{"formula": "reaction [CdCl(H2O)5]⁺ + Cl⁻ ⇌ [CdCl2(H2O)4] + H2O in aqueous solution", "xc": "ωB97M-V/SMD//B3LYP-D4 with 12 explicit outer waters", "remark": "this method missed its lab check; the method's mean absolute error on like measurements is 1.8 log units", "log₁₀ K_bind (25 °C)": -2.3, "ΔG°_rxn(25 °C) [kJ/mol]": 13.0}
{"formula": "reaction [Co(H2O)6]²⁺ + C2H4N4 ⇌ [Co(C2H4N4)(H2O)5]²⁺ + H2O in aqueous solution", "case": "ligand, in any protonation state: 3-amino-1,2,4-triazole", "xc": "LC-ωPBE-D3(BJ)/SMD//B3LYP-D4 with no outer waters", "remark": "the same calculation in ωB97M-V/SMD missed its lab check; the method's mean absolute error on like measurements is 8.8 log units", "log₁₀ K_bind (25 °C)": 4.1}
{"formula": "complexation equilibrium [Zn(C6H4O2)(H2O)4](aq) + C6H4O2²⁻(aq) ⇌ [Zn(C6H4O2)2]²⁻(aq) + 4 H2O", "case": "ligand, in any protonation state: catecholate", "xc": "PBE0-D3(BJ)/SMD//B3LYP-D4 with no outer waters", "remark": "the same calculation in ωB97M-V/SMD missed its lab check; the method's mean absolute error on like measurements is 8.8 log units", "log₁₀ K_bind (25 °C)": 24.2}
{"formula": "aqueous equilibrium [Cu(CN)3]²⁻ + CN⁻ ⇌ [Cu(CN)4]³⁻", "case": "ligand, in any protonation state: cyanide", "xc": "ωB97M-V/SMD//B3LYP-D4 with 12 explicit outer waters", "remark": "this method missed its lab check; the method's mean absolute error on like measurements is 1.8 log units", "log₁₀ K_bind (25 °C)": 0.5, "ΔG°_rxn(25 °C) [kJ/mol]": -2.7}
{"formula": "conversion of [Ba(H2O)9]²⁺ to [BaF(H2O)7]⁺ in water by uptake of one F⁻ ion and loss of 2 H2O", "xc": "ωB97M-V/SMD//B3LYP-D4 with 12 explicit outer waters", "remark": "this method missed its lab check; the method's mean absolute error on like measurements is 1.8 log units", "log₁₀ K_bind (25 °C)": 0.1, "ΔG°_rxn(25 °C) [kJ/mol]": -0.8}
{"formula": "aqueous complex formation ([Pb(H2O)6]^2+ + C2H2N3^- = [Pb(C2H2N3)(H2O)3]^+ + 3 H2O)", "case": "ligand, in any protonation state: 1,2,4-triazole", "xc": "PBE0-D3(BJ)/SMD//B3LYP-D4 with no outer waters", "remark": "the same calculation in ωB97M-V/SMD missed its lab check; the method's mean absolute error on like measurements is 8.8 log units", "log₁₀ K_bind (25 °C)": 10.9}
{"formula": "complexation reaction [Co(H2O)6]³⁺ + C2H7NO = [Co(C2H7NO)(H2O)4]³⁺ + 2 H2O in water", "case": "ligand, in any protonation state: ethanolamine", "xc": "ωB97M-V/SMD//B3LYP-D4 with 12 explicit outer waters", "remark": "this method missed its lab check; the method's mean absolute error on like measurements is 1.8 log units", "log₁₀ K_bind (25 °C)": 11.7, "ΔG°_rxn(25 °C) [kJ/mol]": -66.8}
{"formula": "formation of [Sn(NH2OH)(H2O)5]²⁺ from [Sn(H2O)5]²⁺ and NH2OH in water", "case": "ligand, in any protonation state: hydroxylamine", "xc": "LC-ωPBE-D3(BJ)/SMD//B3LYP-D4 with no outer waters", "remark": "the same calculation in ωB97M-V/SMD missed its lab check; the method's mean absolute error on like measurements is 8.8 log units", "log₁₀ K_bind (25 °C)": 3.6}
{"formula": "the aqueous equilibrium [Ni(H2O)6]²⁺ + C4H4NO2⁻ ⇌ [Ni(C4H4NO2)(H2O)5]⁺ + H2O", "case": "ligand, in any protonation state: succinimidate", "xc": "LC-ωPBE-D3(BJ)/SMD//B3LYP-D4 with no outer waters", "remark": "the same calculation in ωB97M-V/SMD missed its lab check; the method's mean absolute error on like measurements is 8.8 log units", "log₁₀ K_bind (25 °C)": 12.2}
{"formula": "reaction [Cu(H2O)6]²⁺ + C2H4N4 ⇌ [Cu(C2H4N4)(H2O)5]²⁺ + H2O in aqueous solution", "case": "ligand, in any protonation state: 3-amino-1,2,4-triazole", "xc": "r2SCAN-D4/SMD//B3LYP-D4 with 12 explicit outer waters", "remark": "the same calculation in ωB97M-V/SMD missed its lab check; the method's mean absolute error on like measurements is 1.9 log units", "log₁₀ K_bind (25 °C)": 5.0}
{"formula": "aqueous complexation reaction [In(NH3)(H2O)5]3+ + NH3 = [In(NH3)2(H2O)4]3+ + H2O", "xc": "LC-ωPBE-D3(BJ)/SMD//B3LYP-D4 with no outer waters", "remark": "the same calculation in ωB97M-V/SMD missed its lab check; the method's mean absolute error on like measurements is 8.8 log units", "log₁₀ K_bind (25 °C)": 7.0}
{"formula": "complexation equilibrium [TiF2(H2O)4]²⁺ + F⁻ ⇌ [TiF3(H2O)3]⁺ + H2O in water", "xc": "ωB97M-V/C-PCM//B3LYP-D4 with no outer waters", "remark": "the same calculation in ωB97M-V/SMD missed its lab check", "log₁₀ K_bind (25 °C)": 37.3}
{"formula": "binding of the C3H3N2⁻ anion to [Fe(H2O)6]²⁺ yielding [Fe(C3H4N2)(OH)(H2O)4]⁺ + H2O in water", "case": "ligand, in any protonation state: imidazole", "xc": "ωB97M-V/SMD//B3LYP-D4 with no outer waters", "remark": "this method missed its lab check; the method's mean absolute error on like measurements is 8.1 log units", "log₁₀ K_bind (25 °C)": 10.8, "ΔG°_rxn(25 °C) [kJ/mol]": -61.6}
{"formula": "aqueous-phase ligand exchange [Ni(C2H3O2)(H2O)5]⁺ + C2H3O2⁻ → [Ni(C2H3O2)2(H2O)3] + 2 H2O", "case": "ligand, in any protonation state: acetate", "xc": "ωB97M-V/SMD//B3LYP-D4 with 12 explicit outer waters", "remark": "this method missed its lab check; the method's mean absolute error on like measurements is 1.8 log units", "log₁₀ K_bind (25 °C)": 0.2, "ΔG°_rxn(25 °C) [kJ/mol]": -0.9}
{"formula": "the aqueous equilibrium [Cd(H2O)7]²⁺ + CH2N5⁻ ⇌ [Cd(CH2N5)(H2O)5]⁺ + 2 H2O", "case": "ligand, in any protonation state: 5-aminotetrazolate", "xc": "ωB97M-V/SMD//B3LYP-D4 with no outer waters", "remark": "this method missed its lab check; the method's mean absolute error on like measurements is 8.1 log units", "log₁₀ K_bind (25 °C)": 5.1, "ΔG°_rxn(25 °C) [kJ/mol]": -29.3}
{"formula": "the aqueous equilibrium [ZrCl(H2O)7]³⁺ + Cl⁻ ⇌ [ZrCl2(H2O)6]²⁺ + H2O", "xc": "ωB97M-V/SMD//B3LYP-D4 with 12 explicit outer waters", "remark": "this method missed its lab check; the method's mean absolute error on like measurements is 1.8 log units", "log₁₀ K_bind (25 °C)": -5.6, "ΔG°_rxn(25 °C) [kJ/mol]": 32.2}